First-principles data

Q: What does HSE06 give for a defect pair of an aluminum vacancy and a nitrogen vacancy in wurtzite AlN in No. 186 (total spin moment of 1 μB in the +3 charge state and 0 μB in the +2 charge state, with a metastable structure in the +2 charge state) (remark: the spin is unsure; may be a broken-symmetry spin state; the carrier changes its orbital on the way; such barriers missed their lab check, and real ones can be far lower)?
A: The classical capture barrier from the configuration-coordinate curves (hole capture at charge +2) is 0.03 eV and the Marcus capture barrier (hole capture at charge +2) is 0.02 eV.

Q: What does DD-r²SCAN give for a defect pair of substitutional aluminum on the gallium site and the fluorine interstitial in InGaZnO4 in No. 10 (ordered cations, spin moment of 3 μB in the +2 charge state and 2 μB in the +1 charge state) (remark: the same atoms are lower as another defect; from an extrapolated curve; such barriers missed their lab check, and real ones can be far lower)?
A: The classical capture barrier from the configuration-coordinate curves (electron capture at charge +2) is 0.68 eV, the Marcus capture barrier (electron capture at charge +2) is 0.85 eV, the classical capture barrier from the configuration-coordinate curves (hole capture at charge +1) is 0.06 eV and the Marcus capture barrier (hole capture at charge +1) is 0.08 eV.

Task: estimate the DD-r²SCAN result for Pd on Ge's site in diamond-cubic Ge in Fd-3m (net spin 0 μB at charge 0 and 1 μB at charge -1) (remark: the spin is unsure; from an extrapolated curve; such barriers missed their lab check, and real ones can be far lower).
Answer: classical capture barrier from the configuration-coordinate curves (hole capture at charge -1) 0.43 eV

Task: estimate the HSE06 result for Ta on Ga's site in zinc-blende GaAs in F-43m (net spin 0 μB at charge +2 and 1 μB at charge +1) (remark: from an extrapolated curve; such barriers missed their lab check, and real ones can be far lower).
Answer: classical capture barrier from the configuration-coordinate curves (electron capture at charge +2) 2.33 eV

Task: estimate the DD-r²SCAN result for substitutional fluorine on the carbon site in 3C-SiC (N↑ − N↓ equivalent to 1 μB at q = +2 and 0 μB at q = +1) (remark: one vibration describes it poorly; from an extrapolated curve; such barriers missed their lab check, and real ones can be far lower).
Answer: classical capture barrier from the configuration-coordinate curves (hole capture at charge +1) 0.03 eV

Q: What does DD-r²SCAN give for Li on Ga's site next to Sc on Ga's site in wurtzite GaN in P63mc (net spin 2 μB at charge 0 and 1 μB at charge -1) (remark: the spin is unsure; from an extrapolated curve; such barriers missed their lab check, and real ones can be far lower)?
A: The classical capture barrier from the configuration-coordinate curves (electron capture at charge 0) is 1.52 eV, the Marcus capture barrier (electron capture at charge 0) is 1.69 eV, the classical capture barrier from the configuration-coordinate curves (hole capture at charge -1) is 0.05 eV and the Marcus capture barrier (hole capture at charge -1) is 0.02 eV.

Q: What does HISS give for Sb on Y's site in cubic Y2O3 in Ia-3 (on the Y site with 6 O neighbours at a mean 2.28 Å, net spin 1 μB at charge +1 and 0 μB at charge 0) (remark: one charge is never the lowest (negative U); the host also self-traps holes; such barriers missed their lab check, and real ones can be far lower)?
A: The classical capture barrier from the configuration-coordinate curves (hole capture at charge 0) is 0.63 eV and the Marcus capture barrier (hole capture at charge 0) is 0.43 eV.

Q: What does HSE06 give for substitutional rhodium on the titanium site in rutile TiO2 in No. 136 (total magnetization 2 μB (charge +1) and 1 μB (charge 0), defect in a metastable atomic configuration at charges +1 and 0) (remark: depends on the cell's size; such barriers missed their lab check, and real ones can be far lower)?
A: The classical capture barrier from the configuration-coordinate curves (electron capture at charge +1) is 1.21 eV and the Marcus capture barrier (electron capture at charge +1) is 1.27 eV.

Task: estimate the DD-r²SCAN result for substitutional silicon on the aluminum site in theta-Al2O3 (Al site in a shell of 4 O, mean radius 1.77 Å, charge states +1 and 0 with net moments of 0 μB and 1 μB respectively) (remark: one charge is never the lowest (negative U); from an extrapolated curve; such barriers missed their lab check, and real ones can be far lower).
Answer: classical capture barrier from the configuration-coordinate curves (electron capture at charge +1) 0.23 eV, Marcus capture barrier (electron capture at charge +1) 0.24 eV and Marcus capture barrier (hole capture at charge 0) 2.03 eV

Q: What does DD-r²SCAN give for a defect pair of substitutional barium on the hafnium site and an oxygen vacancy in monoclinic HfO2 (O site in a shell of 3 Hf, mean radius 2.08 Å, charge states +2 and +1 with net moments of 0 μB and 1 μB respectively) (remark: one charge is never the lowest (negative U); one vibration describes it poorly; the carrier changes its orbital on the way; from an extrapolated curve; such barriers missed their lab check, and real ones can be far lower)?
A: The classical capture barrier from the configuration-coordinate curves (electron capture at charge +2) is 0.01 eV and the Marcus capture barrier (electron capture at charge +2) is 0.13 eV.

Task: estimate the DD-r²SCAN result for substitutional boron on the beryllium site in α-BeO (total spin moment of 1 μB in the -2 charge state and 0 μB in the -3 charge state, with a metastable structure in the -2 charge state) (remark: one charge is never the lowest (negative U); one vibration describes it poorly; such barriers missed their lab check, and real ones can be far lower).
Answer: classical capture barrier from the configuration-coordinate curves (electron capture at charge -2) 0.01 eV and Marcus capture barrier (electron capture at charge -2) 0.00 eV

Task: estimate the HSE06 result for N on O's site in bixbyite In2O3 in Ia-3 (net spin 0 μB at charge +1 and 1 μB at charge 0) (remark: one charge is never the lowest (negative U); a lower electronic state was found; one vibration describes it poorly; such barriers missed their lab check, and real ones can be far lower).
Answer: classical capture barrier from the configuration-coordinate curves (electron capture at charge +1) 0.64 eV